DFT results

As2OS2 in P1, sheet, 1L nanosheet
functional: r2SCAN+rVV10
ionization potential: 5.81 eV